Calculated properties

With LDA+U, we obtain for BaSr3Cu2O4Se2 (I4mm) (remark: doubtful: it includes the strain energy of another functional's geometry) a mixing energy relative to Ba2CuO2Se and Sr2CuO2Se in the P4/mmm structure of 5.643 meV per atom.